triclinic C₂₆H₁₈Se₂ (space group P1̄), pressure: 1 GPa; r2SCAN+D3(BJ); lowest optical phonon at the zone centre (negative if imaginary): 35.39 cm⁻¹